Calculated properties

Al2O3 layer on the (0001) surface of GaN, Ga atom (bonded to 3 N at 1.91 to 1.93 Å and 1 F at 1.91 Å; bonded to the added F; 1.1 Å into the GaN from the interface at the Ga face (0001) of GaN) at an O vacancy with added 2 F (charge 0; 0.7 Å into the amorphous Al2O3 from the interface at the Ga face (0001) of GaN) in a stack by r2SCAN ΔSCF on HSE06 geometries (remark: atoms' shifts narrowly missed their lab check; one small model of the interface; the glass has partly ordered) => core-level Ga 2p binding-energy shift (relative to the same atom without the defect) 0.49 eV
pseudomorphic Al0.25Ga0.75N on GaN(0001), Ga atom (bonded to 3 N at 1.86 to 1.87 Å; 2.4 Å from the defect's centre; 3.4 Å into the GaN from the interface at the Ga face (0001) of GaN) at an N vacancy (charge +3; 4.2 Å into the GaN from the interface at the Ga face (0001) of GaN) in a stack by PBEsol ΔSCF on HSE06 geometries (remark: atoms' shifts narrowly missed their lab check; one small model of the interface; the alloy is an ordered stand-in; a final state kept from drawing electrons into an empty level) => core-level Ga 2p binding-energy shift (relative to the same atom without the defect) 1.70 eV, initial-state part of the Ga 2p shift (relative to the same atom without the defect) 1.92 eV, final-state (screening) part of the Ga 2p shift (relative to the same atom without the defect) -0.22 eV
amorphous In-Ga oxide (In:Ga = 1:2), Ga atom (neighbours O at 1.82, 1.86 and 1.92 Å; H at 1.57 Å; nearest metal Ga at 3.06 Å; 1.57 Å from the defect) at an O vacancy holding one H (charge -1; as H on metal; the missing O was bonded to 1 In and 2 Ga; nearest metals Ga at 1.8 Å, In at 2.1 Å, Ga at 2.4 Å, In at 3.0 Å and Ga at 3.6 Å) by r2SCAN ΔSCF (remark: not checked against measurements; a learned potential made the glass; it may ionize in a larger cell; metals trap two of the electrons, and in HSE06 such forms are almost never as stable as charge +1; without the cell's charged background, about 0.2 eV higher per unit of positive charge) => core-level Ga 2p binding-energy shift (relative to its element's mean in the defect-free film) -0.20 eV
amorphous Al2O3 on (-201) β-Ga2O3, Ga atom (bonded to 5 O at 1.95 to 2.23 Å and 1 Ga at 2.61 Å; 1.9 Å from the defect's centre; 2.1 Å into the β-Ga2O3 from the interface) at an O vacancy (charge 0; 0.8 Å into the β-Ga2O3 from the interface) in a stack by HSE06 ΔSCF (remark: atoms' shifts narrowly missed their lab check; one small model of the interface; the glass has partly ordered) => core-level Ga 2p binding-energy shift (relative to the same atom without the defect) -0.29 eV